Simulation summary

- hexagonal GaN, Ga antisite on the N site, charge +1, spin 3/2, about C3v symmetry, nucleus: Ga with 4 N at 1.92 to 1.95 Å, 4.99 Å from the atom with the most spin, mean of 6 alike: HSE06 hybrid DFT (remark: the isotropic part lacks core polarization) isotropic hyperfine parameter a(⁶⁹Ga) 10.3 MHz, axial hyperfine coupling constant b of ⁶⁹Ga (with A∥ = a + 2b) 1.20 MHz
- amorphous InGaZnO₄ with a low mass density of 5.53 g cm⁻³, O atom (bonded to 1 Ga and 2 Zn; 1.88 Å from the defect) at an O vacancy holding two H (charge +2; as one H on metal and a hydroxyl; the missing O was bonded to 4 In; nearest metals In at 2.3 Å, In at 2.3 Å, In at 2.3 Å, In at 2.6 Å and Ga at 3.6 Å): LAK on r2SCAN geometries (remark: such values missed their lab check; a learned potential made the glass; the sign means little, as η is near 1) C_Q (e²qQ/h) of ¹⁷O -2.80 MHz
- gaseous RuI, name: ruthenium monoiodide: ωB97M-V//ωB97X-D3(BJ) Ru(5s) character of the attached electron's orbital at the anion's equilibrium geometry 68 %, I(5p) character of the attached electron's orbital at the anion's equilibrium geometry 13 %, proportion of the added electron's orbital lying outside the occupied shells of the free atoms at the optimized anion geometry 13 %, RMS orbital radius of the additional electron in the relaxed negative ion 2.4 Å
- surface-bound Ru(CH₃)Cl₃ on aluminum-terminated RuAl(100): optB88-vdW//rev-vdW-DF2 (remark: the same calculation in rev-vdW-DF2 missed its lab check) formation energy (reference phases: Ru(s), CH₄(g), HCl(g), H₂(g)) -3.68 eV
- amorphous SiO₂ with 4.1 Si-CH₃ groups/nm², surface Si atom (bonded to 2 O and C, and to F of the adsorbate; 1.9 Å below the adsorbate-free surface's top heavy atom) beside reacted BF3 (split into CH3BF2 (with CH3 from the slab, with no bond to the surface) and F (on Si)), coverage 0.69 per nm²: r2SCAN on r2SCAN+rVV10 geometries (remark: one small patch, and a learned potential made the glass; other products may be lower) net Bader charge of the silicon atom in the ground state 3.13 e, q_Bader(Si) with the core hole (hole charge included) 3.05 e
- clean Mo(110) surface, reaction phenol → OPh* + H* (by O-H scission), 1.12 nm² cell: optB88-vdW//r2SCAN+rVV10 (remark: r2SCAN+rVV10 missed its lab check on barriers) transition-state energy relative to the adsorbed state 0.35 eV, TS energy relative to separated reactants -2.12 eV
- Au-Al compound AuAl (space group P2₁/m): LAK (remark: not checked against measurements) specific Sharvin conductance, (111) plane 0.539 ×10¹⁵ S/m², ⟨G/A⟩ in the ballistic limit, averaged over all plane normals 0.550 ×10¹⁵ S/m²
- diffusion of the interstitial O along the Σ3 (112)[1-10] symmetric tilt grain boundary in CsCl-type NiAl: r2SCAN meta-GGA (remark: not checked against measurements) diffusion barrier along [11̄0] 0.82 eV, diffusion barrier along [111̄] 1.08 eV, minimum migration barrier over directions, relative to the bulk value 0.76 eV, migration barrier in the easiest direction minus the bulk's, plus the segregation energy -0.31 eV